First-principles data

When Mg2PtGa2 [C2/m] is calculated with DFT (r2SCAN), the volume per atom is 18.3 Å³/atom.
When AlIr$_2$Mg [P4/mmm] is calculated with DFT (r2SCAN), the interband contribution to ε$_2$ at 0.5 eV is 21, the interband contribution to ε$_2$ at 0.75 eV is 6.9, the interband contribution to ε$_2$ at 1 eV is 3.4, the interband contribution to ε$_2$ at 1.25 eV is 3.3, the interband contribution to ε$_2$ at 1.5 eV is 5.5 and the interband contribution to ε$_2$ at 2 eV is 11.
When P$_{14}$SrZn [Pnma] is calculated with DFT (r2SCAN), the ΔE$_{hull}$ is 0.0 meV per atom, the E$_{coh}$ per atom is 3.45 eV/atom and the mass density is 2.92 g cm⁻³.
When Tl6SCl4 [P4/mnc] is calculated with r2SCAN + spin-orbit coupling, the valence-band spin-splitting energy is 0.00 meV, the valence-band spin-splitting coefficient α is 0.00 eV Å, the conduction-electron spin splitting is 0.00 meV and the conduction band spin splitting parameter α$_c$ is 0.00 eV Å.
When NaSb$_2$ [C2/m] is calculated with r2SCAN+rVV10, the volume per atom is 30.5 Å³/atom.
We ran r2SCAN+rVV10 on YSnSe [I4/mmm] and found that its Y 4d electron count per atom (filled states) is 1.9, its Sn 5s electron count per atom (filled states) is 1.4, its occupied Sn 5s band centre relative to E$_F$ is -7.30 eV, its Sn 5p electron count per atom (filled states) is 2.8, its Se 4p electron count per atom (filled states) is 4.7 and its occupied Se 4p band centre relative to E$_F$ is -3.29 eV.
When Ga$_2$IrSc [Cmcm] is calculated with DFT (r2SCAN), the unscreened Drude plasma energy is 4.85 eV, the smallest eigenvalue of the unscreened plasma frequency tensor is 4.44 eV, the lowest plasmon excitation energy is 16.29 eV, the negative of the ratio of the real to the imaginary part of the permittivity at 633 nm is 0.26, the α$_s$ (opaque sample) is 42 % and the VLT (10 nm film) is 32 %.
We ran DFT (r2SCAN) on Pt$_4$Sb$_3$SnSr$_2$ [P$\bar{4}$m2] and found that its Sb 5s electron count per atom (filled states) is 1.7, its occupied Sb 5s band centre relative to E$_F$ is -10.13 eV, its Sb 5p electron count per atom (filled states) is 3.6 and its occupied Sb 5p band centre relative to E$_F$ is -3.95 eV.
We ran DFT (r2SCAN) on CPtTi$_2$ [R$\bar{3}$m] and found that its average net Bader charge per Ti atom is 1.60 e, its average net Bader charge per Pt atom is -1.22 e and its average net Bader charge per C atom is -1.98 e.
When LaCoSn5 [P4/mmm] is calculated with DFT (r2SCAN), the worst-axis ρ$_{0λ}$ is 31.8 ×10⁻¹⁶ Ω m².
When Cs3Ag2F9 [P-3m1] is calculated with r2SCAN shifted to the HSE06 gap, the photon energy at which the direct absorption coefficient reaches 1 μm⁻¹ is 2.90 eV, the calculated absorption edge offset above E$_g$ is 0.01 eV, the photon energy at which the direct absorption coefficient reaches 10 μm⁻¹ is 2.90 eV, the α at 589 nm (direct transitions only) is 0.00 per μm and the photovoltaic efficiency limit of a 0.5 μm film from direct optical transitions is 5.8 %.
When Ge$_2$Pd$_3$Zr [Pmc2$_1$] is calculated with DFT (r2SCAN), the interband contribution to ε$_2$ at 3 eV is 15 and the interband contribution to ε$_2$ at 5 eV is 8.8.
When Fe2V3O8 [Cmc21] is calculated with r2SCAN+U, the effective mass of electrons is 22.00 mₑ.
We ran DFT (r2SCAN) on Rb<sub>4</sub>LiCd<sub>3</sub>F<sub>12</sub> [Im-3m, cubic] and found that its NN Cd–F separation is 2.16 Å, its NN Li–F separation is 2.16 Å and its NN Rb–F separation is 3.06 Å.
We ran r2SCAN+rVV10 on C6H13NO4 [P2/c] and found that its elastic tensor component C$_{11}$ is 14.2 GPa, its elastic tensor component C$_{12}$ is 1.2 GPa, its elastic tensor component C$_{13}$ is 8.5 GPa, its elastic tensor component C$_{22}$ is 87.0 GPa, its elastic tensor component C$_{23}$ is 13.5 GPa and its elastic tensor component C$_{33}$ is 21.8 GPa.
We ran DFT (r2SCAN) on GdPtRh [Imma] and found that its net spin moment is 2.40 μB/atom.
When B$_2$EuIr$_2$LaN$_2$ [P4mm] is calculated with DFT (r2SCAN), the interband contribution to ε$_2$ at 0.5 eV is 32, the interband contribution to ε$_2$ at 0.75 eV is 24, the interband contribution to ε$_2$ at 1 eV is 17, the interband contribution to ε$_2$ at 1.25 eV is 16, the interband contribution to ε$_2$ at 1.5 eV is 12 and the interband contribution to ε$_2$ at 2 eV is 12.
When Mg$_2$PtZn [Pmmn] is calculated with DFT (r2SCAN), the volume per atom is 16.2 Å³/atom.
We ran DFT (r2SCAN) on Nb$_5$Sb [Cmmm] and found that its average Bader volume of Nb is 17.5 Å^3 and its average Bader volume of Sb is 23.5 Å^3.
When BPt$_5$Sc [P4/mmm] is calculated with DFT (r2SCAN), the plasma energy is 5.25 eV, the √⟨v_F²⟩ is 5.85 ×10⁵ m/s, the figure of merit ρ$_{0λ}$ is 11.5 ×10⁻¹⁶ Ω m², the smallest principal plasma frequency is 5.09 eV, the maximum Drude plasma frequency is 5.33 eV and the ρ$_{0λ}$ along the best axis is 10.9 ×10⁻¹⁶ Ω m².
We ran r2SCAN+rVV10 on Cl$_6$Fr$_2$LaNa [Fm$\bar{3}$m] and found that its max. NQR freq. (Cl) is 1.52 MHz.
When F$_5$ScSr [Immm] is calculated with hybrid DFT (HSE06), the calculated VBM–CBM gap is 9.01 eV.
We ran r2SCAN+rVV10 on CsYTe2 [R-3m] and found that its elastic tensor component C$_{11}$ is 54.6 GPa, its elastic tensor component C$_{12}$ is 15.4 GPa, its elastic tensor component C$_{13}$ is 20.4 GPa, its elastic tensor component C$_{33}$ is 58.8 GPa, its elastic tensor component C$_{44}$ is 21.7 GPa and its elastic tensor component C$_{14}$ is 9.5 GPa.
We ran r2SCAN+rVV10 on hydronium nitrate [Pna2$_1$] and found that its EFG tensor eigenvalue V$_{zz}$ for N is -0.40 ×10²¹ V/m², its EFG asymmetry parameter η at the N site is 0.07, its magnitude of the N quadrupole coupling constant is 0.198 MHz and its max. NQR freq. (N) is 0.152 MHz.